Calculated properties

Crystal	System	Theory	Remark	Mean optical dielectric constant
tetragonal (P42/nmc) Hf0.5Zr0.5O2 with Al on 12.5% of the cation sites and W on 6.25% of the cation sites	stress-free, one quasi-random Hf13Zr13Al4W2O64 cell	LDA	not checked against measurements; the tetragonal cell is distorted, and is tetragonal only on average	5.24
t-phase HfO₂ (space group P42/nmc) with 6.25 cation% Si	lattice-matched to the polar phase's (001) plane under -3% biaxial strain, own minimum-energy orientation, cation disorder from a single Hf₃₀Si₂O₆₄ SQS	PBEsol	not checked against measurements; the tetragonal cell is distorted, and is tetragonal only on average	4.99
t-phase ZrO₂ (space group P42/nmc) with 25 cation% Ge	zero stress, one Zr₂₄Ge₈O₆₄ special quasirandom structure (SQS)	r²SCAN+rVV10	not checked against measurements; the tetragonal cell is distorted, and is tetragonal only on average	4.81
t-phase Hf₀.₅Zr₀.₅O₂ (space group P42/nmc) with 6.25 cation% Ce	lattice-matched to the polar phase's (111) plane under 0% biaxial strain, own minimum-energy orientation, cation disorder from a single Hf₁₅Zr₁₅Ce₂O₆₄ SQS	PBEsol	not checked against measurements	5.55
ZrO₂ with the monoclinic P21/c structure, Cd acceptors on 3.12% of the cation sublattice, O-site vacancies (1.56%) providing charge compensation	zero stress, one Zr₃₁CdO₆₃ special quasirandom structure (SQS)	LDA	not checked against measurements	5.26
t-phase ZrO₂ (space group P42/nmc) with 18.8 cation% Sn	zero stress, one Zr₂₆Sn₆O₆₄ special quasirandom structure (SQS)	r²SCAN+rVV10	not checked against measurements	4.95
Zr-doped polar orthorhombic (Pca2_1) HfO₂ with Zr on 50% of cation sites, the dopants filling adjacent cation planes normal to the polar phase's c axis in turn	Hf₁₆Zr₁₆O₆₄ cell at its equilibrium lattice parameters	r²SCAN+rVV10	not checked against measurements	4.90
t-HfO₂:Al (P42/nmc) with 12.5% Al on the cation sublattice and 3.12% charge-compensating V_O on the O sublattice	lattice-matched to the polar phase's (001) plane under 0% biaxial strain, own minimum-energy orientation, cation disorder from a single Hf₂₈Al₄O₆₂ SQS	PBEsol	not checked against measurements; the tetragonal cell is distorted, and is tetragonal only on average	4.84
tetragonal (P42/nmc) Hf0.5Zr0.5O2 with Ba on 3.12% of the cation sites and compensating vacancies on 1.56% of the O sites	clamped to the polar phase's (001) plane at -2% biaxial strain, in its own lowest orientation, one quasi-random Zr16Hf15BaO63 cell	r2SCAN	not checked against measurements; the tetragonal cell is distorted, and is tetragonal only on average	4.87
t-Hf₀.₇₅Zr₀.₂₅O₂:Ba (P42/nmc) with 3.12% Ba on the cation sublattice and 1.56% charge-compensating V_O on the O sublattice	zero stress, one Hf₂₃Zr₈BaO₆₃ special quasirandom structure (SQS)	HSE06	not checked against measurements; the tetragonal cell is distorted, and is tetragonal only on average	4.50
t-phase Hf₀.₅Zr₀.₅O₂ (space group P42/nmc) with 3.12 cation% Te	zero stress, one Zr₁₆Hf₁₅TeO₆₄ special quasirandom structure (SQS)	HSE06	not checked against measurements; the tetragonal cell is distorted, and is tetragonal only on average	4.60
polar orthorhombic (Pca21) HfO2 with Ce on 25% of the cation sites	stress-free, one quasi-random Hf24Ce8O64 cell	HSE06	not checked against measurements	4.71
t-HfO₂:Gd (P42/nmc) with 12.5% Gd on the cation sublattice and 3.12% charge-compensating V_O on the O sublattice	zero stress, one Hf₂₈Gd₄O₆₂ special quasirandom structure (SQS)	LDA	not checked against measurements; the tetragonal cell is distorted, and is tetragonal only on average; the cell is held, and may deform if free	5.08
polar orthorhombic (Pca21) HfO2 with Y on 12.5% of the cation sites and Ta on 12.5% of the cation sites	stress-free, one quasi-random Hf24Y4Ta4O64 cell	PBEsol	not checked against measurements	5.19
t-Hf₀.₅Zr₀.₅O₂:Y (P42/nmc) with 12.5% Y on the cation sublattice and 3.12% charge-compensating V_O on the O sublattice	lattice-matched to the polar phase's (001) plane under -2% biaxial strain, own minimum-energy orientation, cation disorder from a single Hf₁₄Zr₁₄Y₄O₆₂ SQS	LDA	not checked against measurements	5.24
polar orthorhombic (Pca21) Hf₀.₅Zr₀.₅O₂ with Cr on 18.8% of the cation sites and compensating vacancies on 4.69% of the O sites	zero stress, one Hf₁₃Zr₁₃Cr₆O₆₁ special quasirandom structure (SQS)	LDA	not checked against measurements	5.78